Computed values

| Crystal | Symmetry | observed | Method | Remark | Result |
|---|---|---|---|---|---|
| NbMoZn4Ga2 | P4/mmm | - | r²SCAN | the magnetic order is undecided | largest atomic moment 0.56 μB; magnetisation 0.06 T; size of the spin polarisation at Fermi level 55 %; lead of parallel spins over the best other order 1.1 meV per magnetic atom |
| Cu2TiTa3O11 | Cc | - | r2SCAN+U | the magnetic order is undecided | largest atomic moment 0.62 μB; magnetisation 0.06 T; lead of parallel spins over the best other order 0.0 meV per magnetic atom |
| Sr7Ru3O13 | P4/mmm | - | r²SCAN | the magnetic order is undecided | largest atomic moment 1.09 μB; magnetisation 0.22 T; size of the spin polarisation at Fermi level 99 %; lead of parallel spins over the best other order 0.0 meV per magnetic atom |
| Ag2ZrV5Te8 | P-1 | - | r²SCAN | - | largest atomic moment 2.55 μB; magnetisation 0.00 T; lead of parallel spins over the best other order -94 meV per magnetic atom |
| ScHfCu | I4mm | - | r²SCAN | - | largest atomic moment 0.17 μB; magnetisation 0.13 T; size of the spin polarisation at Fermi level 28 %; lead of parallel spins over the best other order 7 meV per magnetic atom |
| TiNbO4 | I41md | - | r2SCAN+U | - | largest atomic moment 0.65 μB; magnetisation 0.00 T; lead of parallel spins over the best other order -5 meV per magnetic atom |
| PbFe2O4 | P21 | - | r2SCAN+U | - | largest atomic moment 3.70 μB; magnetisation 0.00 T; lead of parallel spins over the best other order -288.5 meV per magnetic atom |
| V2SiO4 | Pmma | - | r2SCAN+U | - | largest atomic moment 2.15 μB; magnetisation 0.00 T; lead of parallel spins over the best other order -227 meV per magnetic atom |
| FeAlO3 | R3c | FeAlO3 (orthorhombic, Pna21): saturation moment per atom = 0.08 μB (powder, approximate, spontaneous magnetization per Fe) | r2SCAN+U | - | largest atomic moment 3.92 μB; magnetisation 0.00 T; lead of parallel spins over the best other order -138 meV per magnetic atom |
| Fe2GeN3 | Cmc21 | - | r²SCAN | - | largest atomic moment 3.24 μB; magnetisation 0.00 T; size of the spin polarisation at Fermi level 0.00 %; lead of parallel spins over the best other order -277 meV per magnetic atom |
| FeCoNi6 | Fm-3m | - | r²SCAN | - | largest atomic moment 3.19 μB; magnetisation 1.29 T; size of the spin polarisation at Fermi level 67 %; lead of parallel spins over the best other order 17 meV per magnetic atom |
| Ba7PbMn6O20 | Cm | - | r2SCAN+U | the magnetic order is undecided | largest atomic moment 2.54 μB; magnetisation 0.00 T; lead of parallel spins over the best other order -15 meV per magnetic atom |
| TiFeCo4Si2 | P4/mmm | - | r²SCAN | - | largest atomic moment 3.10 μB; magnetisation 1.03 T; size of the spin polarisation at Fermi level 100 %; lead of parallel spins over the best other order 13 meV per magnetic atom |
| V2PdAg2N | P-3m1 | - | r²SCAN | - | largest atomic moment 0.48 μB; magnetisation 0.00 T; size of the spin polarisation at Fermi level 0.00 %; lead of parallel spins over the best other order -4.4 meV per magnetic atom |
| MnBi | P63/mmc | MnBi (hexagonal, P63/mmc): saturation magnetisation = 0.779 T; MnBi (low-temperature phase (LTP), P63/mmc): ordered moment = 3.8 μB (for Mn, low temperature, approximate, neutron scattering) | r²SCAN | - | largest atomic moment 4.22 μB; magnetisation 0.96 T; size of the spin polarisation at Fermi level 69 %; lead of parallel spins over the best other order 99 meV per magnetic atom |
| CaFeF5 | C2/c | - | r2SCAN+U | - | largest atomic moment 4.05 μB; magnetisation 0.00 T; lead of parallel spins over the best other order -37 meV per magnetic atom |
| Nb4VC5 | I4/m | - | r²SCAN | - | largest atomic moment 0.99 μB; magnetisation 0.00 T; size of the spin polarisation at Fermi level 0.00 %; lead of parallel spins over the best other order -61 meV per magnetic atom |
| FeCoBe2 | I4/mmm | - | r²SCAN | - | largest atomic moment 2.62 μB; magnetisation 0.00 T; size of the spin polarisation at Fermi level 0.00 % |
| Ni2FeO3 | Immm | - | r²SCAN | - | largest atomic moment 3.32 μB; magnetisation 0.00 T; lead of parallel spins over the best other order -125 meV per magnetic atom |
| Ca3ThGe4 | Pmm2 | - | r²SCAN | - | largest atomic moment 0.10 μB; magnetisation 0.03 T; size of the spin polarisation at Fermi level 21 % |
| Gd2Ge2O7 | P1 | - | r²SCAN | the magnetic order is undecided | largest atomic moment 6.88 μB; magnetisation 0.00 T; lead of parallel spins over the best other order -1 meV per magnetic atom |
| CoRuSi3 | P-4c2 | - | r²SCAN | - | largest atomic moment 0.85 μB; magnetisation 0.14 T; size of the spin polarisation at Fermi level 25 %; lead of parallel spins over the best other order 5 meV per magnetic atom |
| BeAlTiO4 | Pnma | - | r2SCAN+U | the magnetic order is undecided | largest atomic moment 0.72 μB; magnetisation 0.18 T; lead of parallel spins over the best other order 0.0 meV per magnetic atom |
| WC-type TaC | P-6m2 | - | r²SCAN | - | largest atomic moment 0.26 μB; magnetisation 0.33 T; size of the spin polarisation at Fermi level 10 % |